Computed values

NiGaO(PO$_{4}$) in No. 15
functional: r2SCAN
maximum atomic magnetic moment μ$_{max}$: 1.67 μB
J$_{s}$: 0.00 T
ferromagnetic stabilization energy relative to the lowest competing magnetic order: -1 meV per magnetic atom

LiCuThSe$_{3}$ in No. 63
functional: HSE06
calculated smallest direct gap: 2.72 eV
ρ$_{calc}$: 5.55 g/cm^3
ΔE vs. competing phases: 10 meV/atom

double perovskite Ca$_{2}$ScOsO$_{6}$
functional: r2SCAN
weak ferromagnetic magnetization μ_0M: 7.2 mT

FeOsCl$_{8}$ in No. 13
functional: r²SCAN+U+rVV10
net spin moment: 0.00 μB per atom

Na3Mn2AuO6 in P-1
functional: r²SCAN+U+rVV10
net spin moment: 0.00 μB per atom

LuCoRuSn in F-43m
functional: r2SCAN
volume: 16.6 Å³ per atom

Tl$_{2}$PtF$_{6}$ in No. 164
functional: HSE06
volume: 17.6 Å³ per atom

TiP-type ZrAs in No. 194
functional: the RPA on formation and cohesion (on PBEsol's orbitals)
atomisation energy per atom within the random phase approximation (RPA): 5.66 eV atom⁻¹

HfNiSi2 in P4/nmm
functional: r2SCAN
dissimilarity of the filled nickel d states to those of palladium: 0.29 eV

K2O2 in P63/mmc
functional: PBE
heat of formation: -1.00 eV atom⁻¹
experiment: K2O2 (Cmce): formation enthalpy -494.1 kJ/mol (298.15 K)

Tl$_{3}$SbTeSe$_{2}$ in No. 144
functional: r²SCAN+rVV10
calculated electronic band gap: 1.06 eV

CoGeO$_{3}$(OH) in No. 6, spin polarization neglected
functional: r2SCAN
ρ$_{calc}$: 5.82 g/cm^3
E$_{coh}$: 4.62 eV atom⁻¹